First-principles data

Calculations on the reaction P-O + HBr → P-Br + H-O of one molecule with one P-O bond in borophosphosilicate glass with three B and two P to 14 Si (modelled as Si28B6P4O75) (at one 1.56 Å bond picked as typical, with the attacked P bonded to 4 O, and the leaving O to 1 P and 1 Si at an angle of 143° to the bond, at the transition state) with r²SCAN+rVV10 (remark: the glass is a bond-switching model) yield a r(P_attacked–O_leaving) of 1.97 Å, a P(attacked)–Br(molecule) distance of 2.56 Å, a Br–H distance (Br from the molecule, H the transferred atom) of 2.04 Å and a d(O_leaving–H_transferred) of 1.01 Å.